Formula & Symmetry & System & Functional & a-axis lattice constant [Å] & Lattice constant c [Å] & Mass density [g cm⁻³] & Average nearest-neighbor distance [Å] & Shortest Pt nearest-neighbour distance [Å] & Longest Pt–X distance (X = first-shell neighbor) [Å] & experimental value \\
\hline
hexagonal SrPtSb & P-6m2 & (0001) in-plane biaxial strain of +1.5% & GGA-PBEsol & 4.578 & 4.350 & 8.506 & 2.903 & 2.643 & 2.643 & unstrained SrPtSb (ordered AlB2 type, P-6m2): a = 4.504, c = 4.507 Å \\